Computed values

Task: estimate the r²SCAN+rVV10 result for a loss peak (mostly the rock of CH3 bonded to C) in the infrared difference spectrum (after less before, reacting groups only, field normal to the surface, 20 cm-1 line width) of the step ZnEt* → Zn* + Et* (earlier: ZnEt2 dissociates at its bond to Et) on clean Ir(111) (lateral cell size 1.0 nm²) (remark: not checked against measurements; noisy force constants; the product may have lower forms).
Answer: IR intensity loss per cell (equivalent single line of the same peak height) 49 km/mol

Q: What does r²SCAN+rVV10 give for a loss peak (mostly the O-H stretch of hydrogen-bonded OH bonded to Ga and In) in the infrared difference spectrum (after less before, reacting groups only, field normal to the surface, 20 cm-1 line width) of the step O-H* + O-MoO2Cl* → (O)2MoO2* + HCl (earlier: MoO2Cl2 binds at O-H and loses Cl as HCl) on amorphous InGaZnO4 with 6.9 OH per nm² (1.2 nm² cell) (remark: not checked against measurements; one small patch, and a learned potential made the glass; the product may have lower forms)?
A: The IR intensity loss per cell (equivalent single line of the same peak height) is 86 km/mol.

Task: estimate the r²SCAN+rVV10 result for a loss peak (mostly the antisymmetric deformation of CH3 bonded to Ge) in the infrared difference spectrum (after less before, reacting groups only, field normal to the surface, 20 cm-1 line width) of the step CH3* + H* → CH4(g) (at two bonded surface atoms (Ge-CH3 and Ge-H)) on Si(110) surface with all other sites capped by H (lateral cell size 1.3 nm²) (remark: not checked against measurements; the product may have lower forms).
Answer: IR intensity loss per cell (equivalent single line of the same peak height) 3.2 km/mol

Q: What does r²SCAN+rVV10 give for a loss peak (mostly the O-H stretch of hydrogen-bonded OH bonded to two Zr) in the infrared difference spectrum (after less before, reacting groups only, field normal to the surface, 20 cm-1 line width) of the step O-H* + MoO2Cl2 → O-MoO2Cl* + HCl on OH-terminated monoclinic ZrO2(001) (7.5 bridging OH nm⁻²) (lateral cell size 1.1 nm²) (remark: not checked against measurements; the product may have lower forms)?
A: The IR intensity loss per cell (equivalent single line of the same peak height) is 14 km/mol.

Q: What does r²SCAN+rVV10 give for a loss peak (mostly the bend of OH bonded to three Al) in the infrared difference spectrum (after less before, reacting groups only, field normal to the surface, 20 cm-1 line width) of the step O-H* + SiMe3(NMe2) → O-SiMe3* + HNMe2 on hydroxylated α-Al2O3(1-102), with 4.1 terminal OH and 4.1 bridging OH per nm² (1.2 nm² cell) (remark: not checked against measurements; the product may have lower forms)?
A: The IR intensity loss per cell (equivalent single line of the same peak height) is 19 km/mol.

Q: What does r²SCAN+rVV10 give for a loss peak (mostly the O-H stretch of OH bonded to Ta; the lower in wavenumber of 2 such) in the infrared difference spectrum (after less before, reacting groups only, field normal to the surface, 20 cm-1 line width) of the step Ta-O-H* + HfCl4 → Ta-O-HfCl3* + HCl (earlier: TaCl5 binds at O-H and loses Cl as HCl, then H2O replaces the grafted group's Cl with OH, releasing HCl (four times)) on α-cristobalite SiO2(101) with 4.9 single silanols per nm² (1.6 nm² cell) (remark: not checked against measurements; the product may have lower forms)?
A: The IR intensity loss per cell (equivalent single line of the same peak height) is 14 km/mol.